With transition-state theory on r2SCAN+rVV10, we obtain for one CO molecule in amorphous SiO2 of ordinary density, built by bond switching (remark: not checked against measurements; the glass is a bond-switching model; uncertain by an order of magnitude or more; a real film may be far more permeable) a log10 of the permeability coefficient in mol/(m·s·Pa) at infinite dilution and 25 °C, median over 5 simulation cells of -27.2, a log10 of the permeability coefficient in mol/(m·s·Pa) at infinite dilution and 200 °C, median over 5 simulation cells of -22.9, a log10 of the permeability coefficient in mol/(m·s·Pa) at infinite dilution and 400 °C, median over 5 simulation cells of -20.7 and a log10 of the permeability coefficient in mol/(m·s·Pa) at infinite dilution and 900 °C, median over 5 simulation cells of -18.4.